Simulation summary

Crystal  Space group  System  Functional  Remark  Result  measured
ReTaSi  P-62m, no. 189  -  r2SCAN+rVV10  -  magnetic moment 0.00 μB per atom  -
(1 0 3) ZnNiY₂ surface  P2₁/m, no. 11  -  the study of adsorption in HSE06+D4 (starting from r2SCAN's structures)  -  HSE06-D4 adsorption energy of CH₃ -0.19 eV  -
NbSnO₄  Cm, no. 8  -  DFT-r2SCAN  no self-trapped carrier was found  self-trapping energy EST for electrons 0.00 eV  -
WZnO₄  P2/c, no. 13  -  r2SCAN+rVV10  -  density 7.98 g/cm³; energy relative to competing phases -75 meV per atom; cohesive energy 5.74 eV/atom  density 7.872 g/cm³ (wolframite, 298 K, X-ray diffraction)
(0 1 0) RhNi₃Ge₄ surface  Pm, no. 6  slab: large  DFT-r2SCAN  -  r2SCAN Ead(H₂O) -0.44 eV; r2SCAN Ead(NH₃) -0.79 eV; adsorption energy of H₂O relative to that of NH₃ at the r²SCAN level 0.35 eV  -
(1 1 3) Pd₆Si surface  Cmcm, no. 63  -  DFT-r2SCAN  -  workfunction 4.90 eV  -
Mo₅CaO₈  P2₁/c, no. 14  -  DFT-r2SCAN  -  atomic volume 11.5 Å³/atom  -
AlBaBO₄  P2₁/c, no. 14  -  the study of doping limits (r2SCAN, against HSE06's band edges)  -  n-type Fermi-level limit below EC 0.46 eV  -
Ra₃SiO₅  I4/mcm, no. 140  -  DFT-r2SCAN  -  atomic volume 18.1 Å³/atom  -
(2 1 3) AlCu₃S₄ surface  I-42m, no. 121  -  DFT-r2SCAN  -  surface energy 0.64 J/m^2  -
Cs₂TeSe₄  C2/m, no. 12  -  r2SCAN+rVV10  -  formation enthalpy -0.78 eV/atom  -
keithconnite (Pd₂₀Te₇)  -  (11-23) surface  DFT-r2SCAN  -  workfunction 4.74 eV  -
Ge₂₃RuO₄₈  C2, no. 5  -  r2SCANh  -  density 4.30 g/cm³; energy relative to competing phases 95 meV per atom  -
(1 1 -1) VZrO₄ surface  P2/c, no. 13  -  r2SCAN+U+rVV10  -  surface energy 1.25 J/m^2  -
VSe2I2  C2/m  -  r2SCAN+rVV10  -  magnetic moment 0.00 μB per atom  -
Rb2CuF5  Pnma  -  DFT-r2SCAN  -  density 4.33 g/cm³; energy relative to competing phases -78 meV per atom; cohesive energy 3.65 eV/atom  -